formula & case & method & remark & Zn 1s binding energy shift in the initial-state approximation, relative to the Zn mean in the pristine film [eV] & change in the atom's initial-state Zn 1s binding energy on introducing the defect [eV] \\
\hline
low-density amorphous InGaZnO$_4$ (5.53 g/cm³) & Zn atom (bonded to 4 O; 2.54 Å from the defect) at interstitial H (charge +1; as a hydroxyl; nearest metals Zn at 2.5 Å, Ga at 2.5 Å, Zn at 2.5 Å, Ga at 2.7 Å and Zn at 3.0 Å) & r2SCAN & not checked against measurements; a learned potential made the glass; without the cell's charged background, about 0.2 eV higher per unit of positive charge; with the core hole its sign may differ & 0.46 & 0.52 \\